First-principles data

Zn₂PBr (R3m)
functional: PET-MAD-S 1.6+D3(BJ) (machine-learned potential)
wavenumber of the lowest-lying optical phonon at the Brillouin zone centre (negative if imaginary): 56.39 cm-1